With r2SCAN with semicore states, we obtain for the 108 O atoms in amorphous In-Ga-O with In:Ga = 1:1 (quenched, defect-free, sample ID 8) (remark: such values missed their lab check; a learned potential made the glass) an average absolute nuclear quadrupole coupling constant C_Q of ¹⁷O across all sites of 4.11 MHz, an average magnitude of C_Q(¹⁷O) for the 70 O atoms bonded to 3 metals of 4.81 MHz and an average magnitude of C_Q(¹⁷O) for the 37 O atoms bonded to 4 metals of 2.73 MHz.
Calculations on amorphous In-Ga-Zn-O (In:Ga:Zn = 1:3:6) (free of defects) with HSE06 on r2SCAN geometries (remark: such values missed their lab check; a learned potential made the glass) yield a site- and sample-averaged magnitude of the quadrupolar coupling C_Q for ¹⁷O (8 quenched samples) of 3.72 MHz, a mean absolute ¹⁷O quadrupolar coupling constant C_Q (minimum of 8 quenched samples) of 3.38 MHz, a mean absolute C_Q(¹⁷O), max. of 8 quenched samples of 4.00 MHz, a 1σ spread of the average magnitude of the ¹⁷O nuclear quadrupole coupling constant (C_Q) over 8 quenched structures of 0.22 MHz, a mean size of the quadrupole coupling C_Q of ⁶⁷Zn, mean over 8 quenched samples of 22.8 MHz and a lowest average absolute ⁶⁷Zn quadrupole coupling constant C_Q of 8 quenched models of 20.9 MHz.
With LAK on r2SCAN geometries, we obtain for the 84 O atoms in amorphous In-Zn-O with In:Zn = 1:2 (quenched, defect-free, sample ID 7) (remark: such values missed their lab check; a learned potential made the glass) an average absolute nuclear quadrupole coupling constant C_Q of ¹⁷O across all sites of 2.34 MHz, an average magnitude of C_Q(¹⁷O) for the 7 O atoms bonded to 3 metals of 3.82 MHz, an average magnitude of C_Q(¹⁷O) for the 70 O atoms bonded to 4 metals of 2.22 MHz and an average magnitude of C_Q(¹⁷O) for the 7 O atoms bonded to 5 metals of 2.01 MHz.
Calculations on the 108 O atoms in amorphous In-Ga-O with In:Ga = 3:1 (quenched, defect-free, sample ID 8) with LAK on r2SCAN geometries (remark: such values missed their lab check; a learned potential made the glass) yield an average absolute nuclear quadrupole coupling constant C_Q of ¹⁷O across all sites of 3.13 MHz, an average magnitude of C_Q(¹⁷O) for the 44 O atoms bonded to 3 metals of 4.35 MHz and an average magnitude of C_Q(¹⁷O) for the 63 O atoms bonded to 4 metals of 2.24 MHz.
Calculations on the 108 O atoms in amorphous In2O3 (defect-free, quenched sample 5) with r2SCAN with semicore states (remark: such values missed their lab check; a learned potential made the glass) yield an average absolute nuclear quadrupole coupling constant C_Q of ¹⁷O across all sites of 2.91 MHz, an average magnitude of C_Q(¹⁷O) for the 30 O atoms bonded to 3 metals of 4.51 MHz and an average magnitude of C_Q(¹⁷O) for the 76 O atoms bonded to 4 metals of 2.28 MHz.
Calculations on the 96 O atoms in amorphous Ga-Zn-O with Ga:Zn = 2:1 (quenched, defect-free, sample ID 4) with LAK on r2SCAN geometries (remark: such values missed their lab check; a learned potential made the glass) yield an average absolute nuclear quadrupole coupling constant C_Q of ¹⁷O across all sites of 4.45 MHz, an average magnitude of C_Q(¹⁷O) for the 4 O atoms bonded to 2 metals of 4.50 MHz, an average magnitude of C_Q(¹⁷O) for the 80 O atoms bonded to 3 metals of 4.78 MHz and an average magnitude of C_Q(¹⁷O) for the 12 O atoms bonded to 4 metals of 2.21 MHz.
With LAK on r2SCAN geometries, we obtain for the 90 O atoms in amorphous In-Ga-Zn oxide (In:Ga:Zn = 5:1:6) (defect-free, quenched sample 6) (remark: such values missed their lab check; a learned potential made the glass) an average absolute nuclear quadrupole coupling constant C_Q of ¹⁷O across all sites of 2.73 MHz, an average magnitude of C_Q(¹⁷O) for the 24 O atoms bonded to 3 metals of 3.76 MHz and an average magnitude of C_Q(¹⁷O) for the 65 O atoms bonded to 4 metals of 2.35 MHz.
With DFT-r2SCAN, we obtain for amorphous In-Ga-Zn-O (In:Ga:Zn = 4:1:1) (free of defects) (remark: such values missed their lab check; a learned potential made the glass) a site- and sample-averaged magnitude of the quadrupolar coupling C_Q for ¹⁷O (7 quenched samples) of 3.27 MHz, a mean absolute ¹⁷O quadrupolar coupling constant C_Q (minimum of 7 quenched samples) of 2.98 MHz, a mean absolute C_Q(¹⁷O), max. of 7 quenched samples of 3.58 MHz, a 1σ spread of the average magnitude of the ¹⁷O nuclear quadrupole coupling constant (C_Q) over 7 quenched structures of 0.19 MHz, a mean size of the quadrupole coupling C_Q of ⁶⁷Zn, mean over 7 quenched samples of 22.2 MHz and a lowest average absolute ⁶⁷Zn quadrupole coupling constant C_Q of 7 quenched models of 17.1 MHz.
With r2SCAN with semicore states, we obtain for the 108 O atoms in amorphous In-Ga oxide (In:Ga = 1:5) (defect-free, quenched sample 5) (remark: such values missed their lab check; a learned potential made the glass) an average absolute nuclear quadrupole coupling constant C_Q of ¹⁷O across all sites of 4.87 MHz, an average magnitude of C_Q(¹⁷O) for the 3 O atoms bonded to 2 metals of 5.15 MHz, an average magnitude of C_Q(¹⁷O) for the 92 O atoms bonded to 3 metals of 5.14 MHz and an average magnitude of C_Q(¹⁷O) for the 13 O atoms bonded to 4 metals of 2.94 MHz.